Simulation summary

[PBEsol ΔSCF on r²SCAN+rVV10 geometries] α-cristobalite SiO2(101) with 4.9 single silanols per nm², C atom (in C8H17N2Ni; bonded to 2 N and C) of the adsorbed product of the step O-H* + Ni(iPr-amd)2 → O-Ni(iPr-amd)* + HiPr-amd (iPr-amd = N,N'-diisopropylacetamidinato), coverage 0.61 per nm² (remark: not checked against measurements; the product may have lower forms; less sure, as electrons probably drifted into a level that the hole pulls down): core-level C 1s binding-energy shift (relative to C bonded to 4 H in gaseous CH4) = 1.49 eV
[r²SCAN ΔSCF on r²SCAN+rVV10 geometries] clean (0001) surface of β-Si3N4, C atom (bonded to 2 H, O and C; C-O 1.45 Å, C-C 1.51 Å; one of 2 alike) of intact adsorbed Si(OEt)4, θ = 0.67 nm⁻² (remark: not checked against measurements; the surface is metastable, as it has a lower form; partly dissociated, with a bond stretched by over 18%): core-level C 1s binding-energy shift (relative to C bonded to 2 H, O and C in gaseous Si(OEt)4) = 0.08 eV, initial-state part of the C 1s shift (relative to C bonded to 2 H, O and C in gaseous Si(OEt)4) = 1.20 eV, final-state (screening) part of the C 1s shift (relative to C bonded to 2 H, O and C in gaseous Si(OEt)4) = -1.12 eV
[r²SCAN ΔSCF on r²SCAN+rVV10 geometries] hydroxylated monoclinic ZrO2(-111), with 4.5 bridging OH per nm², C atom (bonded to N and 3 C; one of 2 alike) of intact adsorbed SiH2(NHtBu)2, coverage 0.75 per nm² (remark: not checked against measurements; a bond of the surface opens): core-level C 1s binding-energy shift (relative to C bonded to N and 3 C in gaseous SiH2(NHtBu)2) = -0.79 eV, initial-state part of the C 1s shift (relative to C bonded to N and 3 C in gaseous SiH2(NHtBu)2) = 0.25 eV, final-state (screening) part of the C 1s shift (relative to C bonded to N and 3 C in gaseous SiH2(NHtBu)2) = -1.04 eV
[r²SCAN ΔSCF on r²SCAN+rVV10 geometries] adsorbate-free W (110) facet, C atom (bonded to 3 C and Ru) of intact adsorbed (2,4-dimethylpentadienyl)(ethylcyclopentadienyl)ruthenium, θ = 0.88 nm⁻² (remark: not checked against measurements; partly dissociated, with a bond stretched by over 18%; a charge-transfer final state, so the main line may lie higher): core-level C 1s binding-energy shift (relative to C bonded to 3 C and Ru in gaseous Ru(EtCp)(dmpd), 1.42, 1.43, 1.50 and 2.23 Å from its heavy neighbours, after adding the adsorbate-free surface's work function) = -0.36 eV, final-state (screening) part of the C 1s shift (relative to C bonded to 3 C and Ru in gaseous Ru(EtCp)(dmpd), 1.42, 1.43, 1.50 and 2.23 Å from its heavy neighbours, after adding the adsorbate-free surface's work function) = -2.20 eV
[RPBE ΔSCF on r²SCAN+rVV10 geometries] adsorbate-free Pt (111) facet, C atom (in CO; bonded to O, and to 3 Pt of the surface) of the adsorbed product of the step CCTBA → CO* + C11H10Co2O5* (CCTBA dissociates at its Co-C bond), θ = 0.94 nm⁻² (remark: not checked against measurements; the program warned about the relaxation's electronic state; the product may have lower forms): core-level C 1s binding-energy shift (relative to C bonded to O and Co in gaseous CCTBA, a mean over 6 such atoms, after adding the adsorbate-free surface's work function) = -1.68 eV
[PBEsol ΔSCF on r²SCAN+rVV10 geometries] adsorbate-free Ru (0001) facet, C atom (bonded to O and S) of intact adsorbed COS, θ = 0.99 nm⁻² (remark: not checked against measurements; at best metastable, as a reacted form is lower): core-level C 1s binding-energy shift (relative to C bonded to O and S in gaseous COS, after adding the adsorbate-free surface's work function) = -3.32 eV
[PBEsol ΔSCF on r²SCAN+rVV10 geometries] bare amorphous Al2O3, C atom (in C4H12NSi; bonded to 3 H and Si; one of 2 alike) of reacted SiMe3(NMe2) (split into C4H12NSi (on Al and O) and CH3 (on Al)), coverage 0.90 per nm² (remark: not checked against measurements; one small patch, and a learned potential made the glass; other products may be lower): core-level C 1s binding-energy shift (relative to C bonded to 3 H and Si in gaseous SiMe3(NMe2)) = 0.50 eV
[r²SCAN ΔSCF on r²SCAN+rVV10 geometries] (2×1)-reconstructed Si(100) surface with one Si–OH and one Si–H per dimer, all Si–OH on the same side of the row, C atom (in a molecule with no bond to the surface; bonded to 3 H and Si; one of 3 alike) of intact adsorbed SiMe3(OEt), θ = 0.85 nm⁻² (remark: not checked against measurements; the surface is metastable, as it has a lower form): core-level C 1s binding-energy shift (relative to C bonded to 3 H and Si in gaseous SiMe3(OEt)) = -0.25 eV, initial-state part of the C 1s shift (relative to C bonded to 3 H and Si in gaseous SiMe3(OEt)) = 0.73 eV, final-state (screening) part of the C 1s shift (relative to C bonded to 3 H and Si in gaseous SiMe3(OEt)) = -0.98 eV
[r²SCAN ΔSCF on r²SCAN+rVV10 geometries] fluorinated anatase TiO2 (101), terminal F density 5.2 nm⁻², bridging F density 5.2 nm⁻², C atom (bonded to H and 2 C; one of 3 alike) of intact adsorbed pyridine, θ = 0.86 nm⁻² (remark: not checked against measurements): core-level C 1s binding-energy shift (relative to C bonded to H and 2 C in gaseous pyridine, a mean over 3 such atoms) = 0.71 eV, initial-state part of the C 1s shift (relative to C bonded to H and 2 C in gaseous pyridine, a mean over 3 such atoms) = 1.91 eV, final-state (screening) part of the C 1s shift (relative to C bonded to H and 2 C in gaseous pyridine, a mean over 3 such atoms) = -1.20 eV
[r²SCAN ΔSCF on r²SCAN+rVV10 geometries] clean Ge(100)-p(2×2) with buckled dimers, C atom (in C4H12NSi; bonded to 2 H, N and C; one of 2 alike) of the adsorbed product of the step SiH2(NEt2)2 → SiH2(NEt2)* + NEt2*, θ = 0.78 nm⁻² (remark: not checked against measurements; the product may have lower forms): core-level C 1s binding-energy shift (relative to C bonded to 2 H, N and C in gaseous SiH2(NEt2)2) = -0.86 eV, initial-state part of the C 1s shift (relative to C bonded to 2 H, N and C in gaseous SiH2(NEt2)2) = 0.58 eV, final-state (screening) part of the C 1s shift (relative to C bonded to 2 H, N and C in gaseous SiH2(NEt2)2) = -1.44 eV
[PBEsol ΔSCF on r²SCAN+rVV10 geometries] adsorbate-free Cu (100) facet, C atom (in C2H6N; bonded to 3 H and N; one of 2 alike) of reacted Sn(NMe2)4 (split into C6H18N3Sn (on Cu) and C2H6N (on Cu)), θ = 0.99 nm⁻² (remark: not checked against measurements; other products may be lower): core-level C 1s binding-energy shift (relative to C bonded to 3 H and N in gaseous Sn(NMe2)4, after adding the adsorbate-free surface's work function) = -1.50 eV
[r²SCAN ΔSCF on r²SCAN+rVV10 geometries] O-covered Mo(110) (0.50 ML, threefold sites, 2×1), C atom (bonded to H and 2 C; one of 2 alike) of intact adsorbed (benzene)(1,3-cyclohexadiene)ruthenium, θ = 0.89 nm⁻² (remark: not checked against measurements; partly dissociated, with a bond stretched by over 18%; at best metastable, as a reacted form is lower): core-level C 1s binding-energy shift (relative to C bonded to H, 2 C and Ru in gaseous Ru(C6H6)(chd), a mean over 6 such atoms, after adding the adsorbate-free surface's work function) = -1.42 eV, initial-state part of the C 1s shift (relative to C bonded to H, 2 C and Ru in gaseous Ru(C6H6)(chd), a mean over 6 such atoms, after adding the adsorbate-free surface's work function) = 0.60 eV, final-state (screening) part of the C 1s shift (relative to C bonded to H, 2 C and Ru in gaseous Ru(C6H6)(chd), a mean over 6 such atoms, after adding the adsorbate-free surface's work function) = -2.02 eV
[RPBE ΔSCF on r²SCAN+rVV10 geometries] bare (001) surface of C54-TiSi2, C atom (bonded to H and 2 C, and to Ti of the surface; one of 4 alike) of intact adsorbed HfCp(NMe2)3, θ = 0.64 nm⁻² (remark: not checked against measurements; the thin slab distorts; the surface is metastable, as it has a lower form; partly dissociated, with a bond stretched by over 18%; at best metastable, as a reacted form is lower): core-level C 1s binding-energy shift (relative to C bonded to H, 2 C and Hf in gaseous HfCp(NMe2)3, after adding the adsorbate-free surface's work function) = -1.66 eV
[HSE06 ΔSCF on r²SCAN+rVV10 geometries] hydroxylated monoclinic HfO2(-111), with 2.3 terminal OH and 2.3 bridging OH per nm², C atom (in C5H6HfO; bonded to H, 2 C and Hf; one of 5 alike) of the adsorbed product of the step (O)2Hf(C5H5)(NMe2)* + H2O → (O)2Hf(C5H5)(OH)* + HNMe2 (earlier: HfCp(NMe2)3 binds at O-H and loses NMe2 as HNMe2, then the grafted group loses NMe2 as HNMe2 to another O-H), coverage 0.76 per nm² (remark: not checked against measurements; the product may have lower forms): core-level C 1s binding-energy shift (relative to C bonded to H, 2 C and Hf in gaseous HfCp(NMe2)3) = -0.18 eV
[PBEsol ΔSCF on r²SCAN+rVV10 geometries] clean CoSi2(111) surface with Si–Co–Si trilayer termination, C atom (bonded to H, 2 C and Hf) of intact adsorbed HfCp(NMe2)3, θ = 0.91 nm⁻² (remark: not checked against measurements; partly dissociated, with a bond stretched by over 18%; the hole is probably overscreened in this small cell; a charge-transfer final state, so the main line may lie higher): core-level C 1s binding-energy shift (relative to C bonded to H, 2 C and Hf in gaseous HfCp(NMe2)3, after adding the adsorbate-free surface's work function) = -0.61 eV
[HSE06 ΔSCF on r²SCAN+rVV10 geometries] zinc-blende ZnS(110) at one H2S per top Zn, of which 1/3 have split into SH and H, C atom (in C6H7N; bonded to 2 C and N) of reacted aniline (bonded to the surface, from which H2S came loose), θ = 0.82 nm⁻² (remark: not checked against measurements; the surface is metastable, as it has a lower form; other products may be lower): core-level C 1s binding-energy shift (relative to C bonded to N and 2 C in gaseous aniline) = -0.73 eV